Computed values

PET-OMat-S (machine-learned potential) run on AuCu3-type ScIn3, -3.6% strain along [111], no Poisson relaxation finished: E_strain = 8.539 meV per atom, stress along the uniaxial loading direction (positive for tension) = -3.449 GPa